With WC, we obtain for Lu on the Ti site (Lu_Ti) in MoSi2-type Ti2Pd (space group I4/mmm) (site fraction 1/18) an average DOS within approximately ±0.4 eV of the Fermi level of 0.813 states/eV per atom. Calculations on Y on the Ba site (Y_Ba) (next to 5 Ba and 4 Ga) in Ba4AuGa intermetallic (space group P4/mmm) (site fraction 1/16) with HSE06 yield an average DOS within approximately ±0.4 eV of the Fermi level of 0.807 states/eV per atom. Calculations on a neutral Ge vacancy in Pd2Ge (space group I4/mmm) (24-atom cell) with mBEEF yield an average DOS within approximately ±0.4 eV of the Fermi level of 0.315 states/eV per atom. Calculations on Ga on the Sn site (Ga_Sn) (site 2 of 3) in Sn3Si8C3 (space group Cm) (site fraction 1/9) with MS-PBEl (remark: doubtful: the cells may differ in a second way, such as a distortion that only some of them made, so their differences needn't come from the stated change) yield an average DOS within approximately ±0.4 eV of the Fermi level of 0.178 states/eV per atom.